{"compound": "monoclinic Ag2CO3", "space_group": "#12", "system": "at 2.5 GPa", "method": "HSE06@PBE", "calculated band gap [eV]": 1.9, "experimental value": "Ag2CO3 (monoclinic, P21/m) at ambient pressure: band gap 2.5 eV"}
{"compound": "rock-salt PbS", "system": "started as R3m", "method": "GW (G₀W₀@PBE)", "calculated band gap [eV]": 0.6, "experimental value": "band gap 0.41 eV (cubic, 298 K)"}
{"compound": "orthorhombic GeO8Si3", "space_group": "#65", "system": "+1.6% biaxial strain in the (001) plane", "method": "PBE0@PBE", "calculated band gap [eV]": 6.5}
{"compound": "orthorhombic C2VW", "space_group": "#25", "system": "+1.2% shear strain between [001] and [100]", "method": "SCAN", "calculated band gap [eV]": 0.0}